TiSn2SiO8 in P3m1 by GGA-PBEsol (remark: doubtful: the cell and its end members may not have kept one structure) → mixing enthalpy with respect to P3m1 TiSi3O8 and P3m1 TiSn3O8 8.131 meV per atom